| compound | case | theory | remark | overall barrier (largest rise from any state to a later one, desorption included) [eV] |
|---|---|---|---|---|
| (111) surface of rhodium carrying 1.0 Br per nm² on the terrace | etch step *RhBr2 + *Br → RhBr3(g) (the Rh is an adatom, and takes Br from the terrace), 0.99 nm² cell | rev-vdW-DF2//r2SCAN+rVV10 | not checked against measurements; a higher saddle may lie on the way; its electronic state is in doubt; r2SCAN+rVV10's magnetism here may be an artefact; the open-shell product is less sure | 5.64 |